First-principles data

SnSSe in C2/m by PBE+D3(BJ) → computed direct gap E_g,dir 1.028 eV